DFT results

Mn4PtAl2B4O12 [I-42m] | r2SCAN+U | density: 4.36 g/cm³ | energy above competing phases: 71 meV/atom
Ti7Mn8Sn5 [I4/m] | r2SCAN meta-GGA | density: 6.80 g/cm³ | energy above competing phases: 4 meV/atom | cohesive energy: 4.00 eV/atom | states at Fermi level: 0.44 per eV per atom
Pd5Te [C2/m] | r2SCAN meta-GGA | density: 11.25 g/cm³ | energy above competing phases: -16 meV/atom | cohesive energy: 4.00 eV/atom | states at Fermi level: 0.52 per eV per atom
Hf2Mn3Ge [R-3m] | r2SCAN meta-GGA | density: 10.45 g/cm³ | energy above competing phases: 91 meV/atom | cohesive energy: 4.70 eV/atom | states at Fermi level: 0.72 per eV per atom
Sc9B [P6_322] | r2SCAN meta-GGA | density: 2.92 g/cm³ | energy above competing phases: 109 meV/atom | cohesive energy: 4.27 eV/atom | states at Fermi level: 0.66 per eV per atom
CrMn4C3 [Cmcm] | DFT (PBEsol) | density: 7.42 g/cm³ | energy above competing phases: 115 meV/atom | states at Fermi level: 0.95 per eV per atom
Ti2TaN2 [C2/m] | r2SCAN meta-GGA | density: 8.83 g/cm³ | energy above competing phases: 7 meV/atom | states at Fermi level: 0.43 per eV per atom
MgSb2SiTe6 [P3] | r2SCAN+rVV10 | density: 5.54 g/cm³ | energy above competing phases: 47 meV/atom | cohesive energy: 2.99 eV/atom | states at Fermi level: 0.11 per eV per atom
Mg4W2O9 [C2/c] | r2SCAN+U | density: 6.30 g/cm³ | energy above competing phases: 64 meV/atom
YFe2Ge2 [I4/mmm] | r2SCAN meta-GGA | density: 6.87 g/cm³ | energy above competing phases: -27 meV/atom | cohesive energy: 4.72 eV/atom | states at Fermi level: 0.32 per eV per atom
Co3TiS5 [P-3m1] | r2SCAN+rVV10 | density: 4.72 g/cm³ | energy above competing phases: 33 meV/atom | cohesive energy: 4.75 eV/atom | states at Fermi level: 0.30 per eV per atom
AlZrMoS5 [P1] | r2SCAN+rVV10 | density: 3.83 g/cm³ | energy above competing phases: 114 meV/atom | cohesive energy: 5.14 eV/atom | states at Fermi level: 0.17 per eV per atom
Co6Al19 [C2/m] | r2SCAN meta-GGA | density: 4.06 g/cm³ | energy above competing phases: 9 meV/atom | cohesive energy: 4.21 eV/atom | states at Fermi level: 0.27 per eV per atom
BiCd2Mn2InTe4 [Imm2] | r2SCAN+rVV10 | density: 5.76 g/cm³ | energy above competing phases: 40 meV/atom | cohesive energy: 2.88 eV/atom
Sr2La2O5 [P-3m1] | r2SCAN meta-GGA | density: 5.77 g/cm³ | energy above competing phases: 30 meV/atom | cohesive energy: 6.19 eV/atom
Ra2Ba3Pb2Te4 [R-3m] | optB86b-vdW | density: 6.36 g/cm³ | energy above competing phases: 29 meV/atom | states at Fermi level: 0.07 per eV per atom
NaAgPdSe2 [Cmc2_1] | r2SCAN+rVV10 | density: 6.43 g/cm³ | energy above competing phases: 25 meV/atom | cohesive energy: 3.40 eV/atom
Al2IrO6 [P4_2/mnm] | r2SCAN meta-GGA | density: 6.67 g/cm³ | energy above competing phases: 42 meV/atom | cohesive energy: 5.62 eV/atom
MnGaAl2As4 [I-42m] | r2SCAN meta-GGA | density: 4.30 g/cm³ | energy above competing phases: 115 meV/atom | cohesive energy: 3.51 eV/atom | states at Fermi level: 0.26 per eV per atom
MgWAg2 [P2/m] | r2SCAN meta-GGA | density: 10.33 g/cm³ | energy above competing phases: 67 meV/atom | cohesive energy: 3.91 eV/atom | states at Fermi level: 0.34 per eV per atom
Pd3Hg5Te [P-4m2] | r2SCAN+rVV10 | density: 12.11 g/cm³ | cohesive energy: 2.36 eV/atom | states at Fermi level: 0.27 per eV per atom
K5HfO3N [Pbca] | r2SCAN meta-GGA | density: 3.40 g/cm³ | energy above competing phases: 114 meV/atom | cohesive energy: 3.95 eV/atom
YReNSeF2 [P-1] | r2SCAN+rVV10 | density: 6.61 g/cm³ | energy above competing phases: 100 meV/atom | cohesive energy: 5.91 eV/atom
Nb2PdSn2 [I4/mmm] | r2SCAN meta-GGA | density: 9.32 g/cm³ | energy above competing phases: 137 meV/atom | cohesive energy: 4.89 eV/atom | states at Fermi level: 0.58 per eV per atom
AgCu2Se2 [Pmma] | r2SCAN meta-GGA | density: 6.84 g/cm³ | energy above competing phases: 35 meV/atom | cohesive energy: 3.29 eV/atom | states at Fermi level: 0.44 per eV per atom
Ba2MgTeO6 [Fm-3m] | r2SCAN meta-GGA | density: 6.44 g/cm³ | energy above competing phases: -77 meV/atom | cohesive energy: 5.03 eV/atom
Nb2VS4 [Pmma] | r2SCAN+rVV10 | density: 4.94 g/cm³ | cohesive energy: 5.68 eV/atom
Sr3ZrSe5 [C2/c] | r2SCAN meta-GGA | density: 4.50 g/cm³ | energy above competing phases: 59 meV/atom | cohesive energy: 4.69 eV/atom
TaFeSi [Ama2] | r2SCAN meta-GGA | density: 11.25 g/cm³ | energy above competing phases: 16 meV/atom | cohesive energy: 6.27 eV/atom | states at Fermi level: 0.40 per eV per atom
AgCuCdSiSe4 [I-4] | r2SCAN meta-GGA | density: 5.45 g/cm³ | energy above competing phases: 11 meV/atom | cohesive energy: 3.28 eV/atom
Sc2TiPt3 [Immm] | r2SCAN meta-GGA | density: 11.40 g/cm³ | cohesive energy: 6.19 eV/atom | states at Fermi level: 0.46 per eV per atom
TaNb2C3 [P6_3/mmc], non-spin-polarized | r2SCAN meta-GGA | density: 9.96 g/cm³ | cohesive energy: 7.94 eV/atom | states at Fermi level: 0.251 per eV per atom